Calculated properties

According to r2SCAN, NbGeC2 [P3m1] (-2% biaxial strain in the (0001) plane) has a density of states N(E) averaged over approximately E_F ± 0.4 eV of 0.318 states/eV per atom, a ΔE vs. the undeformed cell of 13.36 meV per atom and a mean in-plane stress (negative in compression) of -8.127 GPa.
According to r2SCAN, RbTlCu2H4 [F-43m] (on the lattice of RbKCu2H4) has a harmonic average of the effective mass of holes over crystal directions of 0.439 m_0.
At the HSE06+D3(BJ) level, rhombohedral Sc3InTe6 [R3m, #160] shows a theoretical smallest valence-to-conduction band gap at the same k-point of 1.710 eV.
According to HSE03, hexagonal Ti2Sn [P6_3/mmc, #194] has a bulk modulus of 127 GPa.
At the HSE06+D3 level, rhombohedral GeI3 [R-3, #148] (+1.5% (10-10) biaxial strain) shows a theoretical smallest valence-to-conduction band gap at the same k-point of 3.010 eV, a ΔE vs. the undeformed cell of 0.371 meV per atom and a mean in-plane stress (negative in compression) of 0.109 GPa.
According to r²SCAN+rVV10, cubic V2CrFe [Fm-3m, #225] has a density of states N(E) averaged over approximately E_F ± 0.2 eV of 0.339 states/eV per atom and a mean Fermi velocity ⟨v_F⟩ of 3.443 10⁵ m/s.
According to MACE-MPA-0+D3(BJ) (machine-learned potential), TiMo2S8 [P-3m1] (at 3 GPa) has a volume per atom of 19.5 A^3/atom.
According to PBEsol, hexagonal YSe [P6_3mc, #186] has a density of states N(E) averaged over approximately E_F ± 0.2 eV of 1.720 states/eV per atom, a mean Fermi velocity ⟨v_F⟩ of 1.651 10⁵ m/s and an E − E_rocksalt of 582.6 meV per atom.
According to MN15, trigonal MgZn5Te6 [P3m1, #156] has a theoretical band gap of 3.29 eV.
At the PET-MAD-S 1.6 (machine-learned potential) level, cubic Ta3Zn [Pm-3n, #223] (using the Ta3Au cell parameters) shows a bulk modulus of 131 GPa.
At the rev-vdW-DF2 level, trigonal Hf3SnSe7Te [P3m1, #156] shows a volume per atom of 26.0 A^3/atom.
According to GLLB-SC, orthorhombic Pb2CdS2Se [Imm2, #44] (applied [001]–[100] shear of +0.75%) has a theoretical band gap of 1.04 eV.